{"compound": "Ba2AgCu", "space_group": "Pmc21", "system": "Sr_Ba (next to 4 Ag and 3 Cu), substituted fraction x = 1/16", "method": "DFT-PBEsol", "ΔE_sub [eV]": -0.07}